Computed values

The O atom (of those within 4 Å) whose 1s level changes most at an O vacancy (charge 0) in InGaZnO$_4$ with an amorphous structure was studied in LAK with a full core hole on r2SCAN geometries (remark: such values missed their lab check; a learned potential made the glass; some sites may ionize in a larger cell; some sites include a lasting rearrangement of the glass), where its shift of the centroid of the O K-edge absorption (relative to the same atom without the defect, mean over the 5 sites where it's bonded to 1 In, 1 Ga and 2 Zn) equals -0.22 eV and its change in centroid energy of an atom's O K-edge absorption on introducing the defect, averaged over the 4 sites with a first coordination shell of 1 In and 3 Zn equals -0.29 eV.
Within r2SCAN with half a core hole, the O atom (of those within 4 Å) whose 1s level changes most at an O vacancy (charge 0) in amorphous In-Ga-Zn oxide (In:Ga:Zn = 3:1:1) (remark: such values missed their lab check; a learned potential made the glass; some sites may ionize in a larger cell; some sites include a lasting rearrangement of the glass) is found to have an O K-edge absorption centroid shift relative to the same atom without the defect, averaged over 16 sites of -0.16 eV, an O K-edge XAS center-of-mass shift relative to the same atom with no defect (bottom of the range over 16 sites) of -0.70 eV, an O K-edge XAS center-of-mass shift relative to the same atom with no defect (top of the range over 16 sites) of 0.24 eV, a 1σ scatter of the O K-edge XAS center-of-gravity shift over 16 sites of 0.26 eV, a shift of the centroid of the O K-edge absorption (relative to the same atom without the defect, mean over the 3 sites where it's bonded to 3 In) of -0.24 eV and a change in centroid energy of an atom's O K-edge absorption on introducing the defect, averaged over the 3 sites with a first coordination shell of 3 In and 1 Ga of -0.44 eV.
A hydroxyl's O at interstitial H (charge +1) in a-InGaZnO (In:Ga:Zn = 1:2:1) was studied in r2SCAN with half a core hole (remark: such values missed their lab check; a learned potential made the glass; some sites include a lasting rearrangement of the glass), where its O K-edge absorption centroid shift relative to the same atom without the defect, averaged over 15 sites equals 1.27 eV, its O K-edge XAS center-of-mass shift relative to the same atom with no defect (bottom of the range over 15 sites) equals 0.86 eV, its O K-edge XAS center-of-mass shift relative to the same atom with no defect (top of the range over 15 sites) equals 2.13 eV and its 1σ scatter of the O K-edge XAS center-of-gravity shift over 15 sites equals 0.30 eV.
The O atom (of those within 4 Å) whose 1s level changes most at an O vacancy (charge 0) in a-InGaZnO (In:Ga:Zn = 3:1:2) was studied in r2SCAN with a full core hole (remark: such values missed their lab check; a learned potential made the glass; some sites may ionize in a larger cell; some sites include a lasting rearrangement of the glass), where its O K-edge absorption centroid shift relative to the same atom without the defect, averaged over 14 sites equals -0.08 eV, its O K-edge XAS center-of-mass shift relative to the same atom with no defect (bottom of the range over 14 sites) equals -0.43 eV, its O K-edge XAS center-of-mass shift relative to the same atom with no defect (top of the range over 14 sites) equals 0.33 eV and its 1σ scatter of the O K-edge XAS center-of-gravity shift over 14 sites equals 0.23 eV.
The O atom (of those within 4 Å) whose 1s level changes most at an O vacancy (charge 0) in amorphous In2O3 was studied in r2SCAN with half a core hole (remark: such values missed their lab check; a learned potential made the glass; most sites may ionize in a larger cell; some sites aren't minima in HSE06; some sites include a lasting rearrangement of the glass), where its O K-edge absorption centroid shift relative to the same atom without the defect, averaged over 12 sites equals -0.12 eV, its O K-edge XAS center-of-mass shift relative to the same atom with no defect (bottom of the range over 12 sites) equals -0.55 eV, its O K-edge XAS center-of-mass shift relative to the same atom with no defect (top of the range over 12 sites) equals 0.46 eV, its 1σ scatter of the O K-edge XAS center-of-gravity shift over 12 sites equals 0.27 eV, its shift of the centroid of the O K-edge absorption (relative to the same atom without the defect, mean over the 5 sites where it's bonded to 3 In) equals -0.18 eV and its shift of the centroid of the O K-edge absorption (relative to the same atom without the defect, mean over the 7 sites where it's bonded to 4 In) equals -0.08 eV.
Within r2SCAN with a full core hole, the O atom (of those within 4 Å) whose 1s level changes most at an O vacancy (charge 0) in a-InGaZnO (In:Ga:Zn = 1:3:2) (remark: such values missed their lab check; a learned potential made the glass) is found to have an O K-edge absorption centroid shift relative to the same atom without the defect, averaged over 16 sites of -0.02 eV, an O K-edge XAS center-of-mass shift relative to the same atom with no defect (bottom of the range over 16 sites) of -0.38 eV, an O K-edge XAS center-of-mass shift relative to the same atom with no defect (top of the range over 16 sites) of 0.40 eV, a 1σ scatter of the O K-edge XAS center-of-gravity shift over 16 sites of 0.20 eV, a change in centroid energy of an atom's O K-edge absorption on introducing the defect, averaged over the 4 sites with a first coordination shell of 2 Ga and 1 Zn of 0.10 eV and a change in centroid energy of an atom's O K-edge absorption on introducing the defect, averaged over the 3 sites with a first coordination shell of 1 Ga and 3 Zn of 0.04 eV.